First-principles data

zinc-blende GaP (F-43m), P on Ga's site, charge +1, spin 1/2, about C3v symmetry, nucleus: P with 3 Ga at 2.34 to 2.35 Å and 1 P at 2.57 Å, with the most spin / HSE06 hybrid DFT (remark: the isotropic part lacks core polarization) / smallest-magnitude principal value of the ³¹P hyperfine tensor: 540 MHz / intermediate-magnitude principal value of the ³¹P hyperfine tensor: 540 MHz / ³¹P HFC A$_{zz}$ (principal value of largest magnitude): 935 MHz